Calculated properties

| Crystal | Space group | System | Theory | Sodium–antimony separation for the 7th closest Sb in the combined coordination environment of Na and its unrelaxed site [Å] | Na–Sb bond-stretching force constant (7th closest Sb atom among the neighbours of Na and of its original site) [eV/Å²] |
|---|---|---|---|---|---|
| zinc-blende GaSb | F-43m | Na on Ga's site, charge -2, Na relaxed off the site, like an interstitial beside a vacancy | DFT-r2SCAN | 4.58 | 0.1 |